Within TM, Re substituting for Sn (6-fold site) in Pt2Sn3 [P63/mmc] (16.7% Re) is found to have a density of states within about 0.4 eV of the Fermi level of 0.373 states/eV per atom, a spin polarisation near the Fermi level of 12.80 %, a net spin moment of the cell of 1.557 μB and a largest spin moment on one atom of 1.419 μB. Within r2SCAN+D3(BJ)-ATM, Ga substituting for Zn in Zn4P6N12O [I-43m] (1 in 8) is found to have a net spin moment of the cell of 1 μB and a largest spin moment on one atom of 0.195 μB. Within PET-OMat-S (machine-learned potential), NaIBr2 [P63/mmc] is found to have a bulk modulus of 11 GPa. Neutral F in an interstitial position in tetragonal La2NbO5 [No. 87] (supercell of 32 atoms) was studied in r2SCAN, where its largest shift of a host atom equals 0.193 Å. Within PET-OMat-S (machine-learned potential), the (100) tetragonal Cd3SnSe4 surface [No. 121] (film 12.5 angstroms in thickness) is found to have a surface energy of 0.5 J/m2. Within HSE06, NiAs-type TiS is found to have a calculated band gap of 0.0 eV. Within r2SCAN+SOC, a neutral Rh-on-Mo antisite in Mo2RhPt [P4/mmm] (32-atom cell, from the pure elements) (remark: doubtful: it includes the strain energy of another functional's geometry) is found to have a defect formation energy of 0.3 eV. A neutral Cl-on-Li antisite defect in orthorhombic ordered Rb0.5Li0.5Cl [No. 63] (supercell of 48 atoms) was studied in evGW@r2SCAN (remark: doubtful), where its calculated widest gap near the Fermi level equals 6.241 eV.